| Compound | Symmetry | lab value | Method | Remark | Result |
|---|---|---|---|---|---|
| CeCuPH | P-3m1 | - | r2SCAN meta-GGA | - | closest Cu–H contact distance 1.67 angstrom; closest Cu–P contact distance 2.35 angstrom; closest Ce–H contact distance 2.36 angstrom; closest Ce–P contact distance 2.98 angstrom |
| C14H8O4 | P21/c | - | r2SCAN+rVV10 | - | b-axis hole mass mh,b 3.9 mₑ; hole effective mass at 21° from [101] 4.5 mₑ; hole effective mass at 26° from [10−1] 28 mₑ |
| NiRhZn | P-3m1 | - | r2SCAN meta-GGA | - | reflectance (λ = 450 nm) 58 %; reflectance (λ = 550 nm) 66 %; reflectance (λ = 633 nm) 63 %; reflectance (λ = 650 nm) 63 % |
| Ca3LaBi3 | P213 | - | r2SCAN+rVV10 | - | compression modulus 42 GPa |
| monoclinic Na3Tl2RuO6 | C2/m | - | r2SCAN meta-GGA | - | volume per atom 13 A^3/atom |
| tetragonal Ba8SrIn4N | I4/m | - | r2SCAN meta-GGA | - | C16 0.5 GPa |
| monoclinic K3MnCr2S6 | C2/m | - | r2SCAN meta-GGA | - | electron mass 17° off the [10−1] direction 0.83 mₑ; electron mass 8° off the [101] direction 2.5 mₑ; electron effective mass along [010] 3.3 mₑ |
| Y2ScIrGa3Ge2 | Amm2 | - | r2SCAN meta-GGA | - | absorptive part of the interband relative permittivity at 3 eV 21; absorptive part of the interband relative permittivity at 5 eV 9.4 |
| Ca3Ir2In3 | Pnma | - | r2SCAN meta-GGA | - | theoretical energy gap 0.0 eV |
| orthorhombic Sr2Fe2O5 | Fmmm | Sr2Fe2O5 (Ima2): formation enthalpy = -509.6 kcal/mol (298 K) | r2SCAN+U | - | formation energy per atom -2.4 eV/atom |
| monoclinic TlCu2BrCl2 | P21/m | - | HSE06 hybrid DFT | - | theoretical energy gap 3.2 eV |
| rhombohedral K3LiCe3S8 | R-3m | - | r2SCAN+rVV10 | - | formation energy per atom -1.8 eV/atom |
| monoclinic MnNi5 | Cm | - | r2SCAN meta-GGA | - | magnetization M 1.2 μB per atom |
| monoclinic SrPb2GeTe4 | P2/m | - | r2SCAN+rVV10 | - | formation energy per atom -0.7 eV/atom |
| monoclinic LiBi3S5 | C2/m | - | r2SCAN shifted to the HSE06 gap | - | principal refractive index at 589 nm (axis inclined 37° to c) 3.88; principal refractive index at 589 nm (42° from a) 4.08; refractive index n along [010] at λ = 589 nm 4.42 |
| C10H12N4O4 | P21 | - | r2SCAN+rVV10 | - | energy above the ground-state hull 222 meV/atom; cohesion energy 4.84 eV/atom; mass density 1.65 g/cc |
| VNi5Zn2 | I4/mmm | - | r2SCAN meta-GGA | - | absorptive part of the interband relative permittivity at 3 eV 13; absorptive part of the interband relative permittivity at 5 eV 6.2 |
| orthorhombic Ca6Rh2Au | Immm | - | r2SCAN meta-GGA | - | Ca 3d PDOS at EF (states/eV/Ca atom) 0.35; Rh 4d PDOS at EF (states/eV/Rh atom) 0.31; Au 5d PDOS at EF (states/eV/Au atom) 0.037 |
| monoclinic Mn12Rh4N | P2/m | - | r2SCAN meta-GGA | - | EFG Vzz (N) 0.36 ×10²¹ V/m²; η of the EFG at N 0.94; magnitude of the N quadrupole coupling constant 0.177 MHz; frequency of the uppermost N NQR line 0.174 MHz |
| orthorhombic YMg2Pt | Cmcm | - | r2SCAN meta-GGA | metallic, and in good metals electrons carry most of the heat | K/μ 2.26; compressional wave velocity 4.27 km/s; shear-wave speed cs 2.25 km/s; vm 2.52 km/s; Debye characteristic temperature 268 K; minimum lattice thermal conductivity 0.63 W/m-K |
| rhombohedral Ni3TiSn2(PO4)6 | R3 | - | r2SCAN+U | - | EFG Vzz (Ti) 1.45 ×10²¹ V/m²; η of the EFG at Ti 0.00; magnitude of the Ti quadrupole coupling constant 8.65 MHz; frequency of the uppermost Ti NQR line 1.85 MHz |
| trigonal NaTlSnF6 | P312 | - | r2SCAN meta-GGA | - | electron effective mass in the ab plane 0.78 mₑ; me*[001] 0.66 mₑ |
| orthorhombic MgIn2Br3Cl | Immm | - | r2SCAN+rVV10 | - | energy separation between the two highest valence bands 0.33 eV |
| La2Pd3Ga5 | Ibam | - | r2SCAN meta-GGA | - | L* value 75; CIE 1976 a* coordinate 2; color parameter b* 4; metric chroma C*ab 4 |
| monoclinic La2NpO6 | C2/m | - | r2SCAN+U | - | neptunium site moment 0.99 μB |
| CaCoGa4 | Pmma | - | r2SCAN meta-GGA | - | L* value 82; CIE 1976 a* coordinate 0.00; color parameter b* 3; metric chroma C*ab 3 |
| monoclinic BaCmCl5 | C2/c | - | r2SCAN+rVV10 | - | formation energy per atom -2.8 eV/atom |
| monoclinic Zn3Te2Se | Cc | - | r2SCAN+rVV10 | - | Bader partial charge averaged over Zn sites 0.67 e; Bader partial charge averaged over Te sites -0.60 e; Bader partial charge averaged over Se sites -0.82 e |
| tetragonal MgMoSn4 | I4/mcm | - | r2SCAN meta-GGA | - | magnitude of the Mo quadrupole coupling constant 2.75 MHz; frequency of the uppermost Mo NQR line 0.825 MHz; EFG Vzz (Sn) -20.4 ×10²¹ V/m²; η of the EFG at Sn 0.67 |
| Sr4Al6O12(SO4) | I-43m | - | r2SCAN meta-GGA | - | compression modulus 91 GPa |
| monoclinic Hf2Zr2C3 | C2/m | - | r2SCAN meta-GGA | - | C11 360 GPa; C12 85.7 GPa; C13 99.5 GPa; C22 404 GPa; C23 84.3 GPa; C33 360 GPa |
| rhombohedral Ba4SrHf5O15 | R-3m | - | r2SCAN shifted to the HSE06 gap | - | threshold energy for direct absorption of 1 per micrometer 5.40 eV; theoretical absorption onset relative to the band gap 0.19 eV; threshold energy for direct absorption of 10 per micrometer 6.07 eV; linear absorption coefficient (direct transitions, 589 nm) 0.00 per μm; photovoltaic efficiency limit of a 0.5 μm film from direct optical transitions 0.0 % |